DFT results

PET-MAD-S 1.6 (machine-learned potential) predicts that CaLa2Zn (P4mm) (remark: without LO-TO splitting) has a highest phonon wavenumber at q = 0 (without LO–TO splitting) of 152 cm^-1.

DFT-PBEsol predicts that WPtAu (P4/nmm) (remark: without LO-TO splitting) has a highest phonon wavenumber at q = 0 (without LO–TO splitting) of 219 cm^-1.

DFT-PBEsol predicts that Zr3GeO (Cmcm) (remark: without LO-TO splitting) has a highest phonon wavenumber at q = 0 (without LO–TO splitting) of 462 cm^-1.

DFT-PBEsol gives NiAg2Cu4 (R3m) (remark: without LO-TO splitting) a highest phonon wavenumber at q = 0 (without LO–TO splitting) of 270 cm^-1.